Within r2SCAN meta-GGA, orthorhombic Ir3Rh3V2 (Pmmm) is found to have an average volume per atom of 13.6 Å³/atom.